The (11-20) surface of hexagonal USi2 (d_slab = 8.0 Å) was studied in PBEsol, where its mean nearest-neighbour distance equals 2.509 Å, its separation of the film's two opposite outermost atomic planes equals 6.099 Å and its separation of the closest pair of atoms equals 2.292 Å. Within r2SCAN, the (101) surface of Ir4 Mg1 Sc5 (P4/mmm) (d_slab = 12.3 Å) is found to have a mean nearest-neighbour distance of 2.713 Å, a separation of the film's two opposite outermost atomic planes of 11.52 Å and a separation of the closest pair of atoms of 2.529 Å. Within PBEsol, a thin film exposing the (100) face of Hg1 S2 Zn1 (thickness ≈ 10 Å, indices referred to the ordered cell, Te substituted for the outermost S) is found to have a mean nearest-neighbour distance of 2.367 Å, a height difference Δz between the highest and lowest atoms of 9.331 Å and a distance from a substituted site to the nearest host atom in the film of 2.556 Å. Within HSE06, the (001) surface of I3 In2 Na1 (Immm) (d_slab = 14.3 Å) is found to have a mean nearest-neighbour distance of 3.280 Å, a separation of the film's two opposite outermost atomic planes of 12.14 Å and a separation of the closest pair of atoms of 3.112 Å. A sheet of W3Mo2S10 (Cm) (2 layers) was studied in r2SCAN+D3(BJ), where its mean nearest-neighbour distance equals 2.401 Å, its height difference Δz between the highest and lowest atoms equals 9.315 Å and its average interlayer spacing equals 6.196 Å. The (110) surface of Al5 Ir1 Ni3 Pt1 (P4mm) (d_slab = 6.2 Å) was studied in r2SCAN, where its mean nearest-neighbour distance equals 2.475 Å, its separation of the film's two opposite outermost atomic planes equals 4.603 Å and its separation of the closest pair of atoms equals 2.371 Å. Within r2SCAN, the (010) surface of Al6 Ni5 Pt1 (Cmmm) (d_slab = 6.2 Å) is found to have a mean nearest-neighbour distance of 2.455 Å, a separation of the film's two opposite outermost atomic planes of 4.336 Å and a separation of the closest pair of atoms of 2.384 Å. Within PBEsol, the (100) surface of Ce1 Cu1 O1 Te1 (P4/nmm) (d_slab = 8.1 Å) is found to have a mean nearest-neighbour distance of 2.356 Å, a separation of the film's two opposite outermost atomic planes of 6.176 Å and a separation of the closest pair of atoms of 2.160 Å. The (100) surface of Ag1 Ga2 La1 Rh1 (P4/nmm) (d_slab = 6.5 Å) was studied in r2SCAN, where its mean nearest-neighbour distance equals 2.599 Å, its separation of the film's two opposite outermost atomic planes equals 4.928 Å and its separation of the closest pair of atoms equals 2.386 Å. Within r2SCAN, the (100) surface of TaNb10 (C2/m) (16.2 Å film) is found to have a mean nearest-neighbour distance of 2.789 Å, a separation of the film's two opposite outermost atomic planes of 14.88 Å and a separation of the closest pair of atoms of 2.650 Å. The (001) surface of La3InSn3 (C2/m) (14.7 Å film) was studied in r2SCAN, where its mean nearest-neighbour distance equals 3.101 Å, its separation of the film's two opposite outermost atomic planes equals 12.75 Å and its separation of the closest pair of atoms equals 2.906 Å. Within PBEsol, the (11-20) surface of B1 Te1 Zr2 (P6_3/mmc) (d_slab = 3.6 Å) is found to have a mean nearest-neighbour distance of 2.422 Å, a separation of the film's two opposite outermost atomic planes of 3.590 Å and a separation of the closest pair of atoms of 2.246 Å. The (0001) surface of Pt2 Rh7 (P-31m) (d_slab = 13.2 Å) was studied in r2SCAN, where its mean nearest-neighbour distance equals 2.680 Å, its separation of the film's two opposite outermost atomic planes equals 11.01 Å and its separation of the closest pair of atoms equals 2.668 Å. Within PBEsol, the (110) surface of Fe5 Ni2 Pd1 Pt2 (Pmmm) (d_slab = 6.4 Å) is found to have a mean nearest-neighbour distance of 2.510 Å, a separation of the film's two opposite outermost atomic planes of 4.370 Å and a separation of the closest pair of atoms of 2.429 Å. Within HSE06, the (100) surface of Ca1 O3 Pb1 (Pnma) (d_slab = 8.9 Å) is found to have a mean nearest-neighbour distance of 2.126 Å, a separation of the film's two opposite outermost atomic planes of 7.735 Å and a separation of the closest pair of atoms of 2.017 Å. The (101) surface of Ac1 As1 O1 Zn1 (P4/nmm) (d_slab = 3.8 Å) was studied in HSE06, where its mean nearest-neighbour distance equals 2.381 Å, its separation of the film's two opposite outermost atomic planes equals 2.183 Å and its separation of the closest pair of atoms equals 2.329 Å.